Q: What does r2SCAN give for an O atom (bonded to 1 In, 2 Ga and 1 Zn; 2.88 Å from the defect) at an O vacancy holding one H (charge +1; as H on metal; the missing O was bonded to 1 In, 1 Ga and 2 Zn; nearest metals Zn at 2.1 Å, Ga at 2.1 Å, In at 2.1 Å, Zn at 2.3 Å and Zn at 3.3 Å) in amorphous InGaZnO₄ (a-InGaZnO₄) (remark: not checked against measurements; a learned potential made the glass; without the cell's charged background, about 0.2 eV higher per unit of positive charge; with the core hole its sign may differ)?
A: The initial-state ΔBE(O 1s) vs. the O mean in the defect-free film is 0.37 eV and the O 1s BE shift (initial state only, same atom, defective minus pristine) is -0.04 eV.